DFT results

niobium lithium aluminum carbide (Nb4LiAlC2) in P-6m2, #187; GGA-PBEsol; spectral reflectance at 589 nm: 44.79 %; optical constant n at 589 nm: 3.130; optical extinction coefficient at a wavelength of 589 nm: 2.370; optical constant n at 193 nm: 1.972; optical extinction coefficient at a wavelength of 193 nm: 2.007
Mg6Rh2Pt intermetallic in P-3m1, #164, (0001) plane strained biaxially by -1%; r2SCAN meta-GGA; spectral reflectance at 589 nm: 56.20 %; optical constant n at 589 nm: 2.208; optical extinction coefficient at a wavelength of 589 nm: 3.142; optical constant n at 193 nm: 0.990; optical extinction coefficient at a wavelength of 193 nm: 1.641
Ta2NbWCo8 intermetallic in P-4m2, #115; GGA-PBEsol (remark: doubtful: two programs disagree under PBEsol); spectral reflectance at 589 nm: 55.92 %; optical extinction coefficient at a wavelength of 589 nm: 3.271; optical extinction coefficient at a wavelength of 193 nm: 2.253
La2Pt4InSn3 in P-4m2; r2SCAN meta-GGA; spectral reflectance at 589 nm: 48.71 %; optical constant n at 589 nm: 2.618; optical extinction coefficient at a wavelength of 589 nm: 2.707; optical constant n at 193 nm: 1.551; optical extinction coefficient at a wavelength of 193 nm: 1.933
W4SO7 in R3, #146; GGA-PBEsol; spectral reflectance at 589 nm: 54.92 %; optical constant n at 589 nm: 1.854; optical extinction coefficient at a wavelength of 589 nm: 2.882; optical constant n at 193 nm: 2.123; optical extinction coefficient at a wavelength of 193 nm: 1.388
palladium lead arsenide (Pd5PbAs) in P4/mmm, #123, at the lattice parameters of Pd5PbP; GGA-PBEsol; spectral reflectance at 589 nm: 64.58 %; optical constant n at 589 nm: 2.780; optical extinction coefficient at a wavelength of 589 nm: 4.136; optical constant n at 193 nm: 1.496; optical extinction coefficient at a wavelength of 193 nm: 1.763
FeGe2 in I4/mcm; LAK; spectral reflectance at 589 nm: 55.66 %; optical constant n at 589 nm: 3.568; optical extinction coefficient at a wavelength of 589 nm: 3.365; optical constant n at 193 nm: 1.082; optical extinction coefficient at a wavelength of 193 nm: 2.872
Co2FePtNi2 in P4mm; r2SCAN meta-GGA; spectral reflectance at 589 nm: 64.81 %; optical constant n at 589 nm: 2.999; optical extinction coefficient at a wavelength of 589 nm: 4.254; optical constant n at 193 nm: 1.292; optical extinction coefficient at a wavelength of 193 nm: 1.846
La5CoSn intermetallic in P4/mmm, #123; GGA-PBEsol; spectral reflectance at 589 nm: 63.04 %; optical constant n at 589 nm: 2.806; optical extinction coefficient at a wavelength of 589 nm: 3.985; optical constant n at 193 nm: 0.776; optical extinction coefficient at a wavelength of 193 nm: 2.124
β-dimolybdenum nitride, +1.6% uniaxial strain parallel to [110]; r2SCAN meta-GGA; spectral reflectance at 589 nm: 57.25 %; optical constant n at 589 nm: 4.371; optical extinction coefficient at a wavelength of 589 nm: 3.471; optical constant n at 193 nm: 1.560; optical extinction coefficient at a wavelength of 193 nm: 2.492
Ni2CuSn intermetallic in Amm2, #38, at the lattice parameters of Ni2AgSn; SOGGA; spectral reflectance at 589 nm: 48.67 %; optical constant n at 589 nm: 2.707; optical extinction coefficient at a wavelength of 589 nm: 2.712; optical constant n at 193 nm: 1.266; optical extinction coefficient at a wavelength of 193 nm: 2.253
Pb2Zn2SeTe3 in P-4m2, #115, at a pressure of 6 GPa; GGA-PBEsol; spectral reflectance at 589 nm: 44.76 %; optical constant n at 589 nm: 3.981; optical extinction coefficient at a wavelength of 589 nm: 2.005; optical constant n at 193 nm: 1.298; optical extinction coefficient at a wavelength of 193 nm: 2.146
Zr4Ru intermetallic in R-3m, #166; DFT-LDA; spectral reflectance at 589 nm: 58.85 %; optical constant n at 589 nm: 3.646; optical extinction coefficient at a wavelength of 589 nm: 3.723; optical constant n at 193 nm: 0.887; optical extinction coefficient at a wavelength of 193 nm: 2.315
palladium copper boride (Pd6Cu2B) in Fm-3m, #225, (001) plane strained biaxially by +3%; GGA-PBEsol; spectral reflectance at 589 nm: 64.28 %; optical constant n at 589 nm: 2.035; optical extinction coefficient at a wavelength of 589 nm: 3.684; optical extinction coefficient at a wavelength of 193 nm: 1.577
CuAl2-type dichromium boride, +1% uniaxial strain parallel to [001]; r2SCAN meta-GGA; spectral reflectance at 589 nm: 60.12 %; optical constant n at 589 nm: 3.556; optical extinction coefficient at a wavelength of 589 nm: 3.861; optical constant n at 193 nm: 1.337; optical extinction coefficient at a wavelength of 193 nm: 2.482
V2MoAl intermetallic in P4_2/mmc, #131; GGA-PBEsol; spectral reflectance at 589 nm: 56.02 %; optical constant n at 193 nm: 1.197
nickel beryllium zinc sulfide (NiBeZn2S4) in I-42m, #121; GGA-PBEsol; spectral reflectance at 589 nm: 25.08 %; optical constant n at 589 nm: 2.735; optical extinction coefficient at a wavelength of 589 nm: 0.807; optical constant n at 193 nm: 2.655; optical extinction coefficient at a wavelength of 193 nm: 1.946
lutetium scandium antimonide (Lu3ScSb4) in Pm-3m, #221, +1.5% uniaxial strain parallel to [111]; GGA-PBEsol; spectral reflectance at 589 nm: 44.56 %; optical constant n at 589 nm: 3.584; optical constant n at 193 nm: 1.520; optical extinction coefficient at a wavelength of 193 nm: 2.114
RhCo3Ag3Au intermetallic in P-4m2, #115; r2SCAN meta-GGA (remark: doubtful: it relaxed to a cell whose proportions differ from the given one's by over 8%); spectral reflectance at 589 nm: 63.42 %; optical constant n at 589 nm: 2.123; optical extinction coefficient at a wavelength of 589 nm: 3.669; optical constant n at 193 nm: 1.274; optical extinction coefficient at a wavelength of 193 nm: 1.564
bcc chromium metal, under biaxial strain of +1% in the (001) plane, other dimensions fixed; TPSS; spectral reflectance at 589 nm: 65.06 %; optical constant n at 589 nm: 4.641; optical extinction coefficient at a wavelength of 589 nm: 4.617; optical constant n at 193 nm: 1.239; optical extinction coefficient at a wavelength of 193 nm: 1.822 [experiment: unstrained Cr (Im-3m): refractive index 3.1348 (at 633 nm)]
silver aluminum disulfide in Amm2, #38, at the lattice parameters of AgAlSe2; SOGGA (remark: doubtful: a control may not isolate what it is meant to, or may not be quite as described); spectral reflectance at 589 nm: 20.85 %; optical constant n at 589 nm: 2.593; optical extinction coefficient at a wavelength of 589 nm: 0.441; optical constant n at 193 nm: 2.131; optical extinction coefficient at a wavelength of 193 nm: 1.631 [experiment: unstrained AgAlS2 (chalcopyrite, I-42d): refractive index 2.3]
ZnCu3O4 in Pm-3n; GGA-PBEsol; spectral reflectance at 589 nm: 26.30 %; optical constant n at 589 nm: 1.996; optical extinction coefficient at a wavelength of 589 nm: 1.363; optical constant n at 193 nm: 1.500; optical extinction coefficient at a wavelength of 193 nm: 1.189
vanadium boride (V3B2) in P4/mbm, #127, (001) plane strained biaxially by -1.6%; vdW-DF-cx; spectral reflectance at 589 nm: 53.95 %; optical constant n at 589 nm: 3.768; optical extinction coefficient at a wavelength of 589 nm: 3.162; optical constant n at 193 nm: 1.526; optical extinction coefficient at a wavelength of 193 nm: 2.729
thallium aluminum fluoride (Tl2AlF6) in C2/m, #12; GGA-PBEsol; spectral reflectance at 589 nm: 4.363 %; optical constant n at 589 nm: 1.455; optical extinction coefficient at a wavelength of 589 nm: 0.241; optical constant n at 193 nm: 1.750; optical extinction coefficient at a wavelength of 193 nm: 0.642; minimum optical phonon frequency ω_min at the Γ point (imaginary modes negative): 26.09 cm^-1
Co3Pt2PdNi2 intermetallic in Pmmm, #47, uniaxially strained by +2.4% along [001], zero transverse strain; r2SCAN meta-GGA; spectral reflectance at 589 nm: 68.80 %; optical constant n at 589 nm: 2.596; optical extinction coefficient at a wavelength of 589 nm: 4.511; optical constant n at 193 nm: 1.200; optical extinction coefficient at a wavelength of 193 nm: 1.623
Ga4PBi3 in P-43m, on the lattice of Ga4AsBi3; SCAN; spectral reflectance at 589 nm: 41.64 %; optical constant n at 589 nm: 3.675; optical extinction coefficient at a wavelength of 589 nm: 1.826; optical constant n at 193 nm: 0.817; optical extinction coefficient at a wavelength of 193 nm: 2.161
FePt2Ni3 intermetallic in Pmmm, #47, at a pressure of 4 GPa; r2SCAN meta-GGA; spectral reflectance at 589 nm: 68.48 %; optical constant n at 589 nm: 2.712; optical extinction coefficient at a wavelength of 589 nm: 4.543; optical constant n at 193 nm: 1.220; optical extinction coefficient at a wavelength of 193 nm: 1.642
Y2ScBN4 in I-4m2, #119; GGA-PBEsol; spectral reflectance at 589 nm: 31.28 %; optical constant n at 589 nm: 3.067; optical extinction coefficient at a wavelength of 589 nm: 1.145; optical constant n at 193 nm: 2.152; optical extinction coefficient at a wavelength of 193 nm: 1.627
Rb2Au6SnPb intermetallic in R3m, #160; r2SCAN meta-GGA; spectral reflectance at 589 nm: 46.51 %; optical constant n at 589 nm: 2.577; optical extinction coefficient at a wavelength of 589 nm: 2.545; optical constant n at 193 nm: 1.027; optical extinction coefficient at a wavelength of 193 nm: 1.365
In2GaTe2S in P4mm, #99, at a pressure of 3 GPa; r2SCAN+D3(BJ); spectral reflectance at 589 nm: 35.29 %; optical constant n at 589 nm: 2.847; optical extinction coefficient at a wavelength of 589 nm: 1.673; optical constant n at 193 nm: 1.279; optical extinction coefficient at a wavelength of 193 nm: 2.280
Ca3MgO12 in C2; r2SCAN meta-GGA; spectral reflectance at 589 nm: 8.706 %; optical constant n at 589 nm: 1.837; optical extinction coefficient at a wavelength of 589 nm: 0.000; optical constant n at 193 nm: 1.833; optical extinction coefficient at a wavelength of 193 nm: 0.443
Mg3YTe4 in Cmmm, +3% biaxial strain in the (001) plane; DFT-LDA; spectral reflectance at 589 nm: 27.83 %; optical constant n at 589 nm: 3.205; optical extinction coefficient at a wavelength of 589 nm: 0.286; optical constant n at 193 nm: 1.178; optical extinction coefficient at a wavelength of 193 nm: 2.207